Simulation summary

formula; symmetry; system; method; remark; result
LuGaNb2O8; #8; -; DFT-PBEsol; -; "polycrystalline shear wave velocity 2.839 km s⁻¹; elastic Debye temperature θD 399.4 K"
BaCaSnO4; Cmcm; on the lattice of BaSrSnO4; DFT-r2SCAN; without LO-TO splitting; top zone-centre optical mode 749 cm^-1